1. Sc6Ru4FeCo (Pmma), superlattice with a 2 + 2 repeat: HISS average DOS within approximately ±0.4 eV of the Fermi level 0.399 states/eV per atom, spin polarization near the Fermi level -17.44 %, largest on-site spin moment 3.034 μ_B
2. LuGe (lutetium monogermanide) (Cmcm): DFT (r2SCAN) average DOS within approximately ±0.4 eV of the Fermi level 0.405 states/eV per atom
3. ordered Zn0.5Hg0.5AsP (R3m), superlattice with a 2 + 2 repeat: WC average DOS within approximately ±0.4 eV of the Fermi level 0.281 states/eV per atom
4. Sc8FeRuCo2 (P422), 1 + 1 superlattice: rVV10 average DOS within approximately ±0.4 eV of the Fermi level 1.095 states/eV per atom
5. CuSiAsTe (R3m): DFT-PBEsol average DOS within approximately ±0.4 eV of the Fermi level 0.303 states/eV per atom
6. Ni3Bi (Pm-3m): DFT (r2SCAN) average DOS within approximately ±0.4 eV of the Fermi level 0.805 states/eV per atom
7. CoRu2Sb (P4/mmm): DFT (r2SCAN) (remark: not the ground state) average DOS within approximately ±0.4 eV of the Fermi level 0.659 states/eV per atom, spin polarization near the Fermi level -12.03 %, largest on-site spin moment 2.199 μ_B
8. Hf4Co2NiPd (Pmm2), superlattice with a 2 + 2 repeat: DFT-PBEsol average DOS within approximately ±0.4 eV of the Fermi level 0.722 states/eV per atom
9. PdPbS (Pca21): WC average DOS within approximately ±0.4 eV of the Fermi level 0.304 states/eV per atom
10. ZrTl3Cd3 (R3m), 2 + 2 superlattice: hybrid DFT (HSE06) average DOS within approximately ±0.4 eV of the Fermi level 0.342 states/eV per atom
11. UBiTe (P4/nmm): DFT (r2SCAN) average DOS within approximately ±0.4 eV of the Fermi level 0.928 states/eV per atom, spin polarization near the Fermi level 83.37 %, largest on-site spin moment 2.722 μ_B
12. TlSb2 (P6/mmm): TPSS average DOS within approximately ±0.4 eV of the Fermi level 0.504 states/eV per atom